Calculated properties

* GeSi2 in P-3m1, -2% biaxial strain in the (0001) plane: SevenNet-0 (machine-learned potential) mean atomic volume 20.8 Å³ per atom
* Rb3ScCl6 in Fm-3m: r2SCAN (remark: doubtful) effective mass of electrons 2.57 m_e
* InGaS2 in P-6m2, at 0.5 GPa: LDA theoretical band gap 1.01 eV
* SnGe2O6 in C2, C2 order with 33% unlike pairs: MACE-MPA-0 (machine-learned potential) mean atomic volume 15.7 Å³ per atom
* CoCu in Cmmm: LDA (remark: doubtful: it includes the strain energy of another functional's geometry) formation energy 0.26 eV per atom
* TaV2ReS8 in P2/m: optB88-vdW density of electronic states g(E) within roughly 0.4 eV on either side of the Fermi level 0.641 states/eV per atom
* ordered In0.75Ga0.25P in P-43m, -2% uniaxial strain along [110]: PBE mean atomic volume 24.7 Å³ per atom
* TiWN in P3m1: PBE density of electronic states g(E) within roughly 0.2 eV on either side of the Fermi level 0.404 states/eV per atom, average band velocity magnitude at E_F 5.406 10⁵ m/s
* delafossite AgInO2 in R-3m: PBE0@PBE theoretical band gap 2.27 eV [measured: band gap = 1.92 eV (α, delafossite)]
* Bi2RuFeO6 in Cm: RPBE density of electronic states g(E) within roughly 0.2 eV on either side of the Fermi level 0.492 states/eV per atom, spin polarisation of the electronic states near the Fermi level -74.88 %, max. atomic spin moment m_s 3.519 Bohr magnetons
* InVTe3 in P3m1, +2% biaxial strain in the (0001) plane: PBE+D3(BJ) net magnetic moment μ 0.40 μB/atom
* rutile TiO2 in P42/mnm, +1.5% biaxial strain in the (001) plane: PET-OMat-S (machine-learned potential) energy relative to the unstrained structure 5.028 meV per atom, average in-plane stress (tensile positive) 4.862 GPa
* ordered Sc0.25Ga0.25Al0.5N in P-42m, at 10 GPa: PBEsol (remark: without LO-TO splitting) highest Γ-point phonon frequency 735 cm^-1
* WN in P63mc: r2SCAN volumetric mass density 14.07 g/cm³, mean nearest-neighbor separation 1.993 Å, unit-cell edge length a 2.896 Å, c 6.430 Å, mean W-site bond distance (CN = 4) 2.052 Å [measured: WN (phase not stated): density = 15940 kg/m³]
* Hf3CN in R3m: PBEsol density of electronic states g(E) within roughly 0.2 eV on either side of the Fermi level 0.612 states/eV per atom, direction-averaged Drude plasma frequency 3.145 eV, unscreened plasma energy in the basal plane 3.292 eV, ħω_p,c 2.827 eV, orientation-averaged ρλ product 14.41 10⁻¹⁶ Ω m², ρλ figure of merit for basal-plane transport 13.28 10⁻¹⁶ Ω m²
* ordered K0.5Li0.5TaO3 in C2, +2% biaxial strain in the (010) plane: LDA (remark: doubtful) directionally averaged hole effective mass (harmonic mean) 1.570 m_e
* ScInGaN3 in P3m1, +0.75% uniaxial strain along [1-100]: PBEsol theoretical band gap 0.84 eV
* Li2Y in Fd-3m, on the lattice of Li2Ca: WC density of electronic states g(E) within roughly 0.2 eV on either side of the Fermi level 0.972 states/eV per atom
* NbRu2Ti in Fm-3m: LDA average band velocity magnitude at E_F 3.224 10⁵ m/s
* Ta2CrN3 in Immm: SevenNet-l3i5 (machine-learned potential) lowest zone-center optical phonon frequency (negative if imaginary) 46.80 cm^-1
* alpha-Ge3N4: r2SCAN (remark: doubtful) directionally averaged hole effective mass (harmonic mean) 1.363 m_e
* Cu2O in Pn-3m, -3% uniaxial strain along [111]: PBE+U energy relative to the unstrained structure 0.544 meV per atom, uniaxial stress (+ tensile, − compressive) -0.450 GPa
* Ti2N2S in Cmc21, at 4 GPa: LDA theoretical band gap 1.31 eV
* Ti4VN5 in R-3m, +1.5% biaxial strain in the (11-20) plane: MACE-MPA-0 (machine-learned potential) mean atomic volume 9.5 Å³ per atom